r²SCAN predicts that a Zn atom (bonded to 5 O; 3.93 Å from the defect) at an O vacancy (charge 0; the missing O was bonded to 3 Ga; nearest metals Ga at 1.6 Å, Ga at 1.7 Å, Ga at 2.4 Å, Ga at 2.8 Å and Ga at 3.2 Å) in amorphous oxide with a metal composition of In:Ga:Zn = 1:4:1 (remark: not checked against measurements; a learned potential made the glass; with the core hole its sign may differ) has a Zn 1s XPS binding energy shift (initial-state approximation) referenced to the mean of all Zn sites in the defect-free film of -0.37 eV and an initial-state zinc 1s core-electron binding energy minus that of the same atom without the defect of 0.02 eV.

r²SCAN predicts that a Zn atom (bonded to 4 O; 2.71 Å from the defect) at interstitial H (charge -1; as a hydroxyl; nearest metals Zn at 2.4 Å, Zn at 2.4 Å, In at 2.6 Å, Zn at 2.7 Å and Zn at 2.7 Å) in amorphous oxide with a metal composition of In:Ga:Zn = 1:3:6 (remark: not checked against measurements; a learned potential made the glass; metals trap two of the electrons, and in HSE06 such forms are almost never as stable as charge +1; without the cell's charged background, about 0.2 eV higher per unit of positive charge; with the core hole its sign may differ) has a Zn 1s XPS binding energy shift (initial-state approximation) referenced to the mean of all Zn sites in the defect-free film of -0.30 eV and an initial-state zinc 1s core-electron binding energy minus that of the same atom without the defect of -0.03 eV.